DFT results

compound  method  remark  thermopower at 300 K [μV/K]
glassy Cu<sub>58</sub>Si<sub>28</sub>P<sub>14</sub> (at.%)  DFT (r2SCAN)  a learned potential made the glass; not converged  0.9
melt-quenched amorphous Ta<sub>51</sub>Ni<sub>49</sub> (at.%)  DFT (r2SCAN)  a learned potential made the glass; not converged  0.6
melt-quenched amorphous Mo<sub>54</sub>Ti<sub>10</sub>W<sub>6</sub>B<sub>30</sub> (at.%)  DFT (r2SCAN)  a learned potential made the glass; not converged  -0.3
melt-quenched amorphous Zr<sub>50</sub>Ti<sub>31</sub>Al<sub>19</sub> (at.%)  DFT (r2SCAN)  a learned potential made the glass; not converged  1.4
melt-quenched amorphous Al<sub>75</sub>W<sub>25</sub> (at.%)  DFT (r2SCAN)  a learned potential made the glass; some cells are partly ordered; not converged  0.7
glassy Zr<sub>51</sub>Si<sub>29</sub>N<sub>20</sub> (at.%)  DFT (r2SCAN)  a learned potential made the glass; not converged  -3.2
glassy Ta<sub>77</sub>N<sub>23</sub> (at.%)  DFT (r2SCAN)  a learned potential made the glass; some cells are partly ordered; not converged  3.6
melt-quenched amorphous Ti<sub>46</sub>Ta<sub>15</sub>Zr<sub>15</sub>P<sub>24</sub> (at.%)  DFT (r2SCAN)  a learned potential made the glass; not converged  0.7
melt-quenched amorphous Ni<sub>55</sub>Ir<sub>18</sub>Ta<sub>9</sub>P<sub>18</sub> (at.%)  DFT (r2SCAN)  a learned potential made the glass; not converged  2.7
melt-quenched amorphous Ca<sub>68</sub>Ti<sub>20</sub>La<sub>12</sub> (at.%)  DFT (r2SCAN)  a learned potential made the glass; the alloy has partly unmixed; some cells are partly ordered; not converged  0.5
melt-quenched amorphous Mo<sub>58</sub>Ti<sub>16</sub>Al<sub>14</sub>Nb<sub>12</sub> (at.%)  DFT (r2SCAN)  a learned potential made the glass; some cells are partly ordered; not converged  1.8
melt-quenched amorphous Cu<sub>75</sub>Zr<sub>25</sub> (at.%)  DFT (r2SCAN)  a learned potential made the glass; some cells are partly ordered; not converged  2.1
melt-quenched amorphous Ta<sub>50</sub>Ir<sub>50</sub> (at.%)  DFT (r2SCAN)  a learned potential made the glass; some cells are partly ordered; not converged  0.3
melt-quenched amorphous W<sub>64</sub>Ta<sub>36</sub> (at.%)  DFT (r2SCAN)  a learned potential made the glass; some cells are partly ordered; not converged  0.7
melt-quenched amorphous Ni<sub>66</sub>Si<sub>8</sub>B<sub>15</sub>P<sub>11</sub> (at.%)  DFT (r2SCAN)  a learned potential made the glass; not converged  2.8
melt-quenched amorphous W<sub>70</sub>Nb<sub>12</sub>B<sub>18</sub> (at.%)  DFT (r2SCAN)  a learned potential made the glass; not converged  -1.4
melt-quenched amorphous W<sub>50</sub>Ir<sub>40</sub>Ta<sub>10</sub> (at.%)  DFT (r2SCAN)  a learned potential made the glass; not converged  1.1
amorphous Cu75La25  DFT (r2SCAN)  a learned potential made the glass; not converged  0.1